Relaxed structures from a DFT study of C2H4 adsorbed on Al/Rh-terminated RhAl(110) precovered with 5.9 AlCl per nm²

They can include metastable forms and reference structures, such as a clean host or a free molecule. Learned potentials proposed many of the starting structures, and made any amorphous part.

A slab (Al38C2Cl6H4Rh32), relaxed in rev-vdW-DF2 with the first 32 atoms held:
82
Lattice="10.3569 0 0 -3.4523 9.7646 0 0 0 22.5" pbc="T T F"
Rh 0.863 1.221 6
Al 3.452 1.221 6
Rh 6.042 1.221 6
Al 8.631 1.221 6
Al 0 3.662 6
Rh 2.589 3.662 6
Al 5.178 3.662 6
Rh 7.768 3.662 6
Rh -0.863 6.103 6
Al 1.726 6.103 6
Rh 4.315 6.103 6
Al 6.905 6.103 6
Al -1.726 8.544 6
Rh 0.863 8.544 6
Al 3.452 8.544 6
Rh 6.042 8.544 6
Al 0 0 8.114
Rh 2.589 0 8.114
Al 5.178 0 8.114
Rh 7.768 0 8.114
Rh -0.863 2.441 8.114
Al 1.726 2.441 8.114
Rh 4.315 2.441 8.114
Al 6.905 2.441 8.114
Al -1.726 4.882 8.114
Rh 0.863 4.882 8.114
Al 3.452 4.882 8.114
Rh 6.042 4.882 8.114
Rh -2.589 7.324 8.114
Al 0 7.324 8.114
Rh 2.589 7.324 8.114
Al 5.179 7.324 8.114
Al 3.438 1.199 10.245
Rh 6.064 1.2 10.218
Al 8.64 1.22 10.216
Al 0.003 3.663 10.23
Rh 2.554 3.681 10.239
Al 5.167 3.658 10.202
Rh 7.756 3.656 10.211
Rh -0.826 6.09 10.208
Rh 4.29 6.104 10.234
Al 6.902 6.103 10.185
Al 3.45 8.544 10.223
Al -1.703 8.568 10.243
Rh 6.039 8.56 10.183
Rh 0.861 1.229 10.273
Al 1.721 6.108 10.257
Rh 0.877 8.538 10.281
Al 8.593 4.899 12.226
Al 5.215 7.317 12.224
Al 6.891 2.438 12.304
Rh 4.34 2.473 12.278
Al 3.439 4.883 12.321
Rh 7.743 7.273 12.259
Al -3.408 9.692 12.349
Al 5.177 0.061 12.37
Al 1.77 2.435 12.382
Rh 9.455 2.472 12.417
Rh 6.022 4.884 12.406
Al -0.073 7.332 12.357
Rh 4.381 9.743 12.395
Rh 2.597 0.008 12.495
Rh 0.847 4.869 12.541
Rh 2.601 7.363 12.519
Al 5.092 3.558 14.25
Al 6.964 6.212 14.276
Al 8.584 1.251 14.35
Al -0.36 3.827 14.41
Al 1.747 6.12 14.399
Al 3.791 8.424 14.394
C 2.06 0.41 14.605
C -0.251 9.344 14.59
H 4.164 0.014 14.88
H 2.18 1.454 14.908
H -0.372 8.295 14.877
H -2.349 9.73 14.895
Cl 8.45 5.224 15.765
Cl 5.491 7.276 15.755
Cl 7.093 0.301 16.031
Cl -0.47 2.242 16.126
Cl 4.94 3.496 16.364
Cl 1.745 6.196 16.532

A slab (Al38C2Cl6H4Rh32), relaxed in rev-vdW-DF2 with the first 32 atoms held:
82
Lattice="10.3569 0 0 -3.4523 9.7646 0 0 0 22.5" pbc="T T F"
Rh 0.863 1.221 6
Al 3.452 1.221 6
Rh 6.042 1.221 6
Al 8.631 1.221 6
Al 0 3.662 6
Rh 2.589 3.662 6
Al 5.178 3.662 6
Rh 7.768 3.662 6
Rh -0.863 6.103 6
Al 1.726 6.103 6
Rh 4.315 6.103 6
Al 6.905 6.103 6
Al -1.726 8.544 6
Rh 0.863 8.544 6
Al 3.452 8.544 6
Rh 6.042 8.544 6
Al 0 0 8.114
Rh 2.589 0 8.114
Al 5.178 0 8.114
Rh 7.768 0 8.114
Rh -0.863 2.441 8.114
Al 1.726 2.441 8.114
Rh 4.315 2.441 8.114
Al 6.905 2.441 8.114
Al -1.726 4.882 8.114
Rh 0.863 4.882 8.114
Al 3.452 4.882 8.114
Rh 6.042 4.882 8.114
Rh -2.589 7.324 8.114
Al 0 7.324 8.114
Rh 2.589 7.324 8.114
Al 5.179 7.324 8.114
Rh 0.906 1.203 10.213
Rh 6.029 1.225 10.216
Al 8.633 1.224 10.196
Al 5.175 3.661 10.24
Rh 7.765 3.674 10.187
Al 1.706 6.081 10.245
Rh 4.322 6.089 10.188
Al 6.907 6.102 10.216
Al 3.445 8.546 10.194
Rh 6.038 8.545 10.198
Rh 0.822 8.564 10.216
Al 3.453 1.228 10.276
Al 0.022 3.681 10.25
Rh 2.603 3.651 10.283
Rh -0.872 6.109 10.273
Al -1.725 8.54 10.258
Al 10.332 0.006 12.243
Rh 2.614 7.368 12.248
Al 6.928 2.432 12.26
Rh 9.473 2.396 12.26
Rh 6.055 4.893 12.339
Al 5.157 7.338 12.261
Al 1.734 9.761 12.281
Al 1.68 2.436 12.393
Al -1.706 4.83 12.369
Al 3.439 4.939 12.369
Al 0.043 7.322 12.383
Rh 4.307 9.763 12.396
Rh 0.868 4.888 12.483
Rh 7.705 7.317 12.452
Rh 4.362 2.455 12.551
Rh -0.862 9.753 12.557
Al 8.71 1.317 14.285
Al 3.369 8.427 14.285
Al -2.069 8.67 14.428
Al 3.682 1.09 14.51
Al 5.58 3.653 14.459
Al 6.564 6.159 14.49
C 1.462 4.491 14.59
C 0.32 5.318 14.593
H 1.352 3.446 14.889
H -0.638 4.881 14.888
H 2.427 4.928 14.868
H 0.435 6.369 14.875
Cl -0.12 0.352 15.736
Cl 4.709 7.25 15.737
Cl 1.857 9.273 15.747
Cl 7.374 2.445 15.768
Cl -2.237 7.099 16.124
Cl 3.082 1.865 16.43

A slab (Al38C2Cl6H4Rh32), relaxed in rev-vdW-DF2 with the first 32 atoms held:
82
Lattice="10.3569 0 0 -3.4523 9.7646 0 0 0 22.5" pbc="T T F"
Rh 0.863 1.221 6
Al 3.452 1.221 6
Rh 6.042 1.221 6
Al 8.631 1.221 6
Al 0 3.662 6
Rh 2.589 3.662 6
Al 5.178 3.662 6
Rh 7.768 3.662 6
Rh -0.863 6.103 6
Al 1.726 6.103 6
Rh 4.315 6.103 6
Al 6.905 6.103 6
Al -1.726 8.544 6
Rh 0.863 8.544 6
Al 3.452 8.544 6
Rh 6.042 8.544 6
Al 0 0 8.114
Rh 2.589 0 8.114
Al 5.178 0 8.114
Rh 7.768 0 8.114
Rh -0.863 2.441 8.114
Al 1.726 2.441 8.114
Rh 4.315 2.441 8.114
Al 6.905 2.441 8.114
Al -1.726 4.882 8.114
Rh 0.863 4.882 8.114
Al 3.452 4.882 8.114
Rh 6.042 4.882 8.114
Rh -2.589 7.324 8.114
Al 0 7.324 8.114
Rh 2.589 7.324 8.114
Al 5.179 7.324 8.114
Rh 0.881 1.203 10.208
Al 3.467 1.227 10.219
Al 8.611 1.203 10.243
Al -0.011 3.658 10.2
Rh 2.595 3.654 10.233
Al 5.182 3.663 10.243
Rh 7.73 3.683 10.237
Rh -0.886 6.1 10.227
Al 1.728 6.099 10.187
Rh 4.349 6.087 10.21
Al -1.734 8.54 10.205
Rh 0.857 8.561 10.178
Al 3.469 8.567 10.242
Rh 6.035 1.232 10.284
Al 6.896 6.11 10.254
Rh 6.049 8.542 10.273
Al 0.039 7.312 12.215
Al 1.695 2.439 12.281
Rh -0.848 2.477 12.274
Al 3.435 4.905 12.271
Al 8.614 4.89 12.322
Rh 2.558 7.271 12.257
Al 5.101 7.338 12.35
Al -0.015 0.066 12.364
Al 6.952 2.445 12.392
Rh 0.846 4.882 12.403
Rh -0.827 9.738 12.352
Al 1.759 9.683 12.354
Rh 7.767 0.002 12.488
Rh 4.297 2.475 12.48
Rh 6.022 4.894 12.541
Rh -2.573 7.369 12.483
Al -0.094 3.561 14.248
Al 3.305 1.259 14.277
Al 1.779 6.209 14.286
Al 6.917 6.176 14.384
Al -1.378 8.423 14.371
Al 4.944 3.794 14.496
C 7.214 0.394 14.601
C 4.891 9.314 14.589
H 7.343 1.434 14.908
H 4.756 8.264 14.87
H 2.794 9.729 14.882
H 5.857 9.736 14.887
Cl 0.266 7.28 15.731
Cl 3.196 5.27 15.772
Cl 2.168 0.413 16.078
Cl 5.549 2.97 16.39
Cl -0.287 3.503 16.353
Cl 6.948 6.484 16.491

A slab (Al38Cl6Rh32), relaxed in rev-vdW-DF2 with the first 32 atoms held:
76
Lattice="10.3569 0 0 -3.4523 9.7646 0 0 0 22.5" pbc="T T F"
Rh 0.863 1.221 6
Al 3.452 1.221 6
Rh 6.042 1.221 6
Al 8.631 1.221 6
Al 0 3.662 6
Rh 2.589 3.662 6
Al 5.178 3.662 6
Rh 7.768 3.662 6
Rh -0.863 6.103 6
Al 1.726 6.103 6
Rh 4.315 6.103 6
Al 6.905 6.103 6
Al -1.726 8.544 6
Rh 0.863 8.544 6
Al 3.452 8.544 6
Rh 6.042 8.544 6
Al 0 0 8.114
Rh 2.589 0 8.114
Al 5.178 0 8.114
Rh 7.768 0 8.114
Rh -0.863 2.441 8.114
Al 1.726 2.441 8.114
Rh 4.315 2.441 8.114
Al 6.905 2.441 8.114
Al -1.726 4.882 8.114
Rh 0.863 4.882 8.114
Al 3.452 4.882 8.114
Rh 6.042 4.882 8.114
Rh -2.589 7.324 8.114
Al 0 7.324 8.114
Rh 2.589 7.324 8.114
Al 5.179 7.324 8.114
Rh 0.906 1.209 10.22
Rh 6.034 1.223 10.209
Al 8.638 1.229 10.212
Rh 2.639 3.626 10.244
Al 0.023 3.686 10.235
Al 5.177 3.665 10.247
Rh 7.768 3.677 10.197
Rh -0.908 6.134 10.234
Al 1.703 6.076 10.233
Rh 4.319 6.085 10.2
Al 6.905 6.101 10.221
Al 3.44 8.538 10.212
Rh 6.034 8.547 10.193
Rh 0.823 8.558 10.223
Al 3.452 1.225 10.282
Al -1.724 8.541 10.264
Al 10.332 0.01 12.243
Al 6.934 2.428 12.257
Rh 9.482 2.409 12.281
Rh 0.862 4.881 12.26
Rh 6.062 4.897 12.35
Al 5.152 7.338 12.264
Rh 2.602 7.35 12.273
Al 1.736 9.758 12.279
Al -1.661 4.844 12.441
Al 3.389 4.926 12.445
Rh 7.702 7.323 12.449
Rh 4.308 9.761 12.406
Al 1.676 2.482 12.462
Rh 4.37 2.458 12.545
Al 0.049 7.276 12.45
Rh -0.861 9.754 12.548
Al 8.726 1.327 14.299
Al 3.356 8.408 14.302
Al -2.05 8.668 14.43
Al 3.676 1.094 14.507
Al 5.584 3.644 14.453
Al 6.579 6.169 14.492
Cl -0.1 0.325 15.738
Cl 4.739 7.26 15.746
Cl 1.849 9.317 15.747
Cl 7.353 2.443 15.77
Cl -2.17 7.038 16.079
Cl 3.093 2.01 16.363
